Calculated properties

α-quartz SiO2(10-10) with 7.6 vicinal silanols per nm², etch step (*O)3Si(OH) + H2O(g) → (*O)2Si(OH)2 + *OH (H2O breaking the Si-O back bond), 1.31 nm² surface cell
functional: r²SCAN+rVV10
remark: not checked against measurements
adsorption energy before reaction (negative if bound): -0.66 eV
reaction energy (from the separated reactants to the product): 0.03 eV
reaction energy (from the separated reactants to the product, at the best site found): -0.13 eV